Simulation summary

compound  case  method  remark  reaction energy with the products still adsorbed, referenced to the separated reactants [eV]
aminated m-HfO2(001) with 3.8 bridging NH2/nm² and 3.8 bridging OH/nm²  reaction MoO2Cl2 → MoO2Cl(H)* + Cl* (addition of the surface's O-H to its oxo ligand, with what it took from the surface in brackets, in which further bonds part too), 1.06 nm² cell  HSE06-D3(BJ)//r²SCAN+rVV10  not checked against measurements; other bonds change too; the slab has a lower form  -1.83
clean copper (111) surface  reaction Hf(MeCp)2Me2 → Hf(MeCp)2Me* + Me* (Hf(MeCp)2Me2 = dimethylbis(methylcyclopentadienyl)hafnium), 1.48 nm² cell  optB88-vdW//r²SCAN+rVV10  not checked against measurements  -0.72